Calculated properties

Crystal, Symmetry, System, Theory, Result, experiment
CeOSe, F-43m, -, DFT-LDA, density 6.618 g/cm³; mean distance to the nearest neighbour 2.676 Å; lattice constant a 6.179 Å; mean distance from the Se site to its 4 nearest neighbours 2.676 Å, -
Ga2NP, P3m1, -, DFT (PBE), density 4.757 g/cm³; mean distance to the nearest neighbour 2.105 Å; lattice constant a 3.562 Å; lattice constant c 11.72 Å; mean distance from the P site to its 4 nearest neighbours 2.298 Å, -
MgPdGa6, P4/mmm, -, DFT (PBE), density 6.013 g/cm³; mean distance to the nearest neighbour 2.643 Å; lattice constant a 4.055 Å; lattice constant c 9.223 Å; mean distance from the Mg site to its 16 nearest neighbours 3.359 Å, -
ordered CuZnAs0.25P0.75, P-43m, +3% isotropic strain within the (001) plane, DFT (PBE), density 5.854 g/cm³; mean distance to the nearest neighbour 2.475 Å; shortest distance from Cu to its first shell of neighbours 2.444 Å; longest distance from Cu to its first shell of neighbours 3.060 Å; strain normal to the (001) plane -3.772 %, -
CoRhLu2C2, Pmmm, -, DFT (PBEsol), density 10.31 g/cm³; mean distance to the nearest neighbour 2.028 Å; lattice constant a 3.554 Å; lattice constant b 3.772 Å; lattice constant c 6.436 Å; mean distance from the Rh site to its 2 nearest neighbours 1.886 Å, -
Sc (scandium), R-3m, -, DFT (PBEsol), density 3.166 g/cm³; mean distance to the nearest neighbour 3.170 Å; lattice constant a 3.256 Å; lattice constant c 23.12 Å; shortest distance from Sc to another atom 3.157 Å, Sc (P63/mmc): density 3 g/cm³ (298 K)
Pb3Si3C4Ge2, P3m1, "ε_[1-100] = -3%, uniaxial", rev-vdW-DF2, density 7.116 g/cm³; mean distance to the nearest neighbour 2.145 Å; shortest distance from Si to its first shell of neighbours 1.874 Å; longest distance from Si to its first shell of neighbours 2.452 Å; mean transverse strain 0.713 %, -
Al4NiCo3, R3, -, DFT (PBEsol), density 5.998 g/cm³; mean distance to the nearest neighbour 2.375 Å; lattice constant a 6.461 Å; lattice constant c 7.888 Å; mean distance from the Co site to its 13 nearest neighbours 2.613 Å, -
TiMo, Pm-3m, -, r2SCAN meta-GGA, density 7.586 g/cm³; mean distance to the nearest neighbour 2.735 Å; lattice constant a 3.158 Å; shortest distance from Mo to another atom 2.735 Å, -
RbB2C6, Amm2, -, DFT (PBE), density 2.225 g/cm³; mean distance to the nearest neighbour 1.651 Å; lattice constant b 5.111 Å; lattice constant c 9.051 Å; mean distance from the Rb site to its 12 nearest neighbours 3.266 Å, -
rock-salt hafnium(IV) carbide, Fm-3m, -, DFT (PBEsol), density 12.85 g/cm³; mean distance to the nearest neighbour 2.309 Å; lattice constant a 4.618 Å; mean distance from the Hf site to its 6 nearest neighbours 2.309 Å, "density 12.6 g/cm³ (NaCl type), a = 4.648 Å (B1)"
RuCoNi2, R-3m, -, DFT (PBEsol), density 10.17 g/cm³; mean distance to the nearest neighbour 2.475 Å; lattice constant a 2.535 Å; lattice constant c 24.42 Å; mean distance from the Ru site to its 12 nearest neighbours 2.546 Å, -